Within transition-state theory on r²SCAN+rVV10, the reaction Hf(NEtMe)4 → C12H31HfN4* + H* (by C-H scission; Hf(NEtMe)4 = tetrakis(ethylmethylamido)hafnium) at a full inhibitor layer of butylphosphonic acid (bound by BuPO3H2 → PC4H10O3* + ½ H2; 5.4 per nm²) on bare W(110) slab (1.48 nm² surface unit cell, gas-phase pressure of 10 Pa) (remark: not checked against measurements; from a constrained structure, not a true saddle; with estimated vibrations) is found to have a log10 of the prefactor of the reaction from the adsorbed state in s⁻¹ at 250 °C of 9.4 and a log10 of the forward rate constant from the adsorbed state (s⁻¹) at 250 °C of -62.9.